Computed values

Calculations on KCuO2 (Pnma, #62) with r2SCAN+U yield a formation energy of -1.12 eV atom⁻¹.
Calculations on MgAl2N2 (R-3m, #166) with r²SCAN yield a bulk modulus B of 155 GPa.
Calculations on Mg2Cd3SiO4(PO4)2 (I41/acd, #142) with r2SCAN+rVV10 yield a magnetic moment per atom of 0.00 μ_B/atom.
Calculations on the (111) surface of defect pyrochlore TlNbO3 with GGA-PBEsol (remark: may be polar) yield a surface energy of 0.85 J m⁻².